Simulation summary

Q: What does r2SCAN give for rhombohedral AgIn<sub>2</sub>O<sub>6</sub>Sb in R3?
A: The in-plane (ab) hole effective mass is 3.9 m_e and the hole effective mass along the c axis is 31 m_e.

Q: What does r2SCAN give for hexagonal RuS<sub>8</sub>V<sub>4</sub> in P6<sub>3</sub>/mmc?
A: The average volume per atom is 15.9 Å³/atom.